Simulation summary

We ran DFT-LDA on a zinc-for-lithium substitution in K2LiSb (space group Cmcm) (1/8 substitution) (remark: doubtful: it includes the strain energy of another functional's geometry) and found that its substitution energy is 1.40 eV.